Simulation summary

trigonal CdZn3S3Te in P3m1 (+0.75% axial strain in the [1-100] direction) was studied in r2SCAN, where its theoretical smallest valence-to-conduction band gap at the same k-point equals 0.656 eV.
Experimentally, AlAs (F-43m) has a smallest direct gap of 3.0 eV (approximate). Within HSE06, B3 AlAs is found to have a theoretical smallest valence-to-conduction band gap at the same k-point of 2.874 eV.